{"compound": "Mo0.25W0.75S2 on MoS2", "method": "HSE06 with r2SCAN's spin-orbit shift", "theoretical E_g(MoS₂) [eV]": 2.07, "theoretical E_g(Mo₀.₂₅W₀.₇₅S₂) [eV]": 2.05}
{"compound": "Fm-3m LaSb(100) on P42/mnm SnO2(110)", "method": "r2SCAN+rVV10", "remark": "this method failed a lab check: work of separation", "separation work [J/m²]": 1.36}